{"formula": "(111) surface of silicon with one H atop every top-layer Si atom", "case": "etch step (*Si)SiCl3 + HCl(g) → *SiH + SiCl4(g) (HCl breaking the last Si-Si back bond; once the site has reacted with 2 HCl), surface area of 1.15 nm² per cell", "xc": "r2SCAN+rVV10", "remark": "other bonds change too; the product probably lies well above its usual form", "zero-point correction to ΔE_r, non-interacting reactants to non-interacting products [eV]": 0.06}